First-principles data

r2SCAN+rVV10 predicts that La<sub>4</sub>SbSeS<sub>2</sub> (P2/m, No. 10) has a mean imaginary dielectric constant ε₂ due to interband transitions at wavelengths of 800 to 2500 nm of 19.
r2SCAN meta-GGA gives Ni<sub>5</sub>SiSb (P4/mmm, No. 123) a mean imaginary dielectric constant ε₂ due to interband transitions at wavelengths of 800 to 2500 nm of 45.
r2SCAN meta-GGA gives Hf6ZnIn5 (Cmmm) a mean imaginary dielectric constant ε₂ due to interband transitions at wavelengths of 800 to 2500 nm of 22.
r2SCAN meta-GGA predicts that RhMnTaTi (P4mm, No. 99) has a mean imaginary dielectric constant ε₂ due to interband transitions at wavelengths of 800 to 2500 nm of 35.
r2SCAN meta-GGA predicts that Zr2ZnGa (P21/m) has a mean imaginary dielectric constant ε₂ due to interband transitions at wavelengths of 800 to 2500 nm of 22.
r2SCAN meta-GGA predicts that Mg5Ru (C2/m) has a mean imaginary dielectric constant ε₂ due to interband transitions at wavelengths of 800 to 2500 nm of 33.
r2SCAN meta-GGA gives CuPd<sub>3</sub>Zr<sub>2</sub> (P4mm, No. 99) a mean imaginary dielectric constant ε₂ due to interband transitions at wavelengths of 800 to 2500 nm of 22.
r2SCAN+rVV10 predicts that Pt<sub>3</sub>MgBa<sub>2</sub>Sb<sub>4</sub> (P-4m2, No. 115) has a mean imaginary dielectric constant ε₂ due to interband transitions at wavelengths of 800 to 2500 nm of 24.
r2SCAN meta-GGA predicts that ZrRhPdPt (Pmmm) has a mean imaginary dielectric constant ε₂ due to interband transitions at wavelengths of 800 to 2500 nm of 20.
r2SCAN meta-GGA predicts that IrSnAuSe<sub>3</sub> (Cmcm, No. 63) has a mean imaginary dielectric constant ε₂ due to interband transitions at wavelengths of 800 to 2500 nm of 12.
r2SCAN meta-GGA predicts that Rh<sub>2</sub>TaTi (P4/mmm, No. 123) has a mean imaginary dielectric constant ε₂ due to interband transitions at wavelengths of 800 to 2500 nm of 44.
r2SCAN meta-GGA gives VMo4Cr (P4/mmm) a mean imaginary dielectric constant ε₂ due to interband transitions at wavelengths of 800 to 2500 nm of 34.
r2SCAN meta-GGA gives AgGa14Al (P4/mmm) a mean imaginary dielectric constant ε₂ due to interband transitions at wavelengths of 800 to 2500 nm of 106.
r2SCAN meta-GGA gives Ta<sub>4</sub>SiSb<sub>2</sub> (I4/mcm, No. 140) a mean imaginary dielectric constant ε₂ due to interband transitions at wavelengths of 800 to 2500 nm of 24.
r2SCAN meta-GGA predicts that Ru<sub>2</sub>La<sub>3</sub>B<sub>2</sub>N<sub>3</sub> (I4/mmm, No. 139) has a mean imaginary dielectric constant ε₂ due to interband transitions at wavelengths of 800 to 2500 nm of 17.
r2SCAN meta-GGA gives Rh<sub>2</sub>FeNb (P4/mmm, No. 123) a mean imaginary dielectric constant ε₂ due to interband transitions at wavelengths of 800 to 2500 nm of 22.